DFT results

Formula, Space group, Functional, Result
Ag₆Au₅Ga, C2/m, DFT-r2SCAN, Ag 4d PDOS per atom integrated over occupied states 9.9; Ag 4d-band center vs. EF (occupied states) -4.82 eV; Au 5d PDOS per atom integrated over occupied states 9.8; Au 5d-band center vs. EF (occupied states) -4.45 eV; Ga 4s PDOS per atom integrated over occupied states 1.5; Ga 4s-band center vs. EF (occupied states) -6.45 eV
Mn₃Ge, Pmmn, DFT-r2SCAN, Mn 3d PDOS per atom integrated over occupied states 5.7; Mn 3d-band center vs. EF (occupied states) -2.92 eV; Ge 4s PDOS per atom integrated over occupied states 1.5; Ge 4s-band center vs. EF (occupied states) -9.76 eV; Ge 4p PDOS per atom integrated over occupied states 3.5; Ge 4p-band center vs. EF (occupied states) -4.09 eV